Calculated properties

| Crystal | Case | Method | Remark | Result |
|---|---|---|---|---|
| wurtzite GaN doped with 8.33% In on the cation sites | biaxially strained (-1%) (0001) film, single Ga44In4N48 SQS, coherent polarization reversal through the layered hexagonal phase | r2SCAN+rVV10 | not checked against measurements | ferroelectric switching barrier 620.3 meV per formula unit; energy offset of the reversed-polarization state from the starting state, without dopant migration 0.0 meV per formula unit; Ps = ΔP/2 along the c axis 135.5 μC/cm² |
| o-Hf0.5Zr0.5O2 (Pca2₁, polar) | uniform switching with polar-spacer interchange, (101) film, ε_biax = +2%, one quasirandom Hf16Zr16O64 cell | HSE06 on r2SCAN+rVV10 geometries | not checked against measurements; may be too low, as this method's own top may lie elsewhere; another path to the same state is lower | ferroelectric switching barrier 39.6 meV per formula unit |